Calculated properties

Ac2Ca5(105) (I4/mmm, No. 139) | r2SCAN meta-GGA | γ_surf: 0.6 J/m²
Hg8Cd3MoTe12 (P1), (011) surface | r²SCAN+rVV10 | γ_surf: 0.3 J/m²
GaAuTe(102) (P2_1/c, No. 14) | r2SCAN meta-GGA | γ_surf: 0.3 J/m²
PdMgGd(20-21) (P-62m, No. 189) | r2SCAN meta-GGA | γ_surf: 1.1 J/m²
CuAu-ordered Ga0.5Al0.5As(210) (P-4m2, No. 115) | r2SCAN meta-GGA | γ_surf: 1.0 J/m²
LiCa3OsO6 (R-3c), (01-12) surface | r2SCAN meta-GGA | γ_surf: 1.2 J/m²
AlBiTeO6(10-11) (P312, No. 149) | r2SCAN meta-GGA (remark: may be polar) | γ_surf: 1.2 J/m²
Ni5Ta2(130) (Ibam, No. 72), spin polarisation off | r2SCAN meta-GGA (remark: perhaps lowered by a distortion) | γ_surf: 2.4 J/m²
Rh4FeSi2(012) (Pnma, No. 62) | r2SCAN meta-GGA | γ_surf: 2.3 J/m²
MgBC(0001) (P-6m2, No. 187) | r2SCAN meta-GGA | γ_surf: 0.3 J/m²
chalcopyrite ZnGeAs2(100) (I-42d, No. 122) | r²SCAN+rVV10 | γ_surf: 0.9 J/m²
VSn7Zn8Ag16Te8S24(112) (Cm, No. 8) | r²SCAN+rVV10 (remark: may be polar) | γ_surf: 0.6 J/m²
Ni2ThTb(001) (Amm2, No. 38), spin polarisation off | r2SCAN meta-GGA | γ_surf: 1.0 J/m²
NiSc2As(001) (Amm2, No. 38), spin polarisation off | r²SCAN+rVV10 | γ_surf: 1.4 J/m²
Zn2LaPN4(101) (I-42m, No. 121) | r2SCAN meta-GGA (remark: may be polar) | γ_surf: 2.2 J/m²
OsTiGe(121) (Ima2, No. 46) | r2SCAN meta-GGA | γ_surf: 2.1 J/m²
CdAg2GeTe3Se(01-1) (P1, No. 1) | r²SCAN+rVV10 | γ_surf: 0.4 J/m²
In4As3Se(310) (Pm-3m, No. 221) | r²SCAN+rVV10 | γ_surf: 0.7 J/m²
Bi4PbS7(201) (Cm, No. 8) | r²SCAN+rVV10 | γ_surf: 0.5 J/m²
TiSn15S32 (R-3m), (02-21) surface | r2SCAN meta-GGA | γ_surf: 0.3 J/m²
Pb3Na2Br8(100) (C2/m, No. 12) | r²SCAN+rVV10 | γ_surf: 0.1 J/m²
CuBe2GaS4 (I-4), (101) surface | r2SCAN meta-GGA | γ_surf: 0.9 J/m²
SnScH(010) (Cmcm, No. 63) | r2SCAN meta-GGA | γ_surf: 0.7 J/m²
YPdGe (Imm2), (010) surface | r2SCAN meta-GGA | γ_surf: 1.5 J/m²
Co8LaSi5(103) (I4/mcm, No. 140) | r2SCAN meta-GGA | γ_surf: 2.1 J/m²
Ta6NbW3 (P4/mmm), (110) surface | r2SCAN meta-GGA | γ_surf: 2.8 J/m²
Ga8Cu7NaO16(20-1) (C2/m, No. 12) | r2SCAN meta-GGA | γ_surf: 0.8 J/m²
Al5CoFe4(105) (P4/mmm, No. 123) | r2SCAN meta-GGA | γ_surf: 2.1 J/m²
TiPd15Se32(011) (P1, No. 1) | r2SCAN meta-GGA | γ_surf: 0.4 J/m²
PbPt5Si(001) (P4/mmm, No. 123) | r2SCAN meta-GGA | γ_surf: 1.3 J/m²
MnV2O4 (I41/amd), (211) surface | r2SCAN meta-GGA | γ_surf: 1.5 J/m²
CoSbS(210) (P2_13, No. 198), spin polarisation off | r2SCAN meta-GGA | γ_surf: 1.0 J/m²